Compound, Symmetry, Theory, G [GPa], Young's modulus [GPa]
Ga4Ge2IrRb, #123, r²SCAN, 18, 49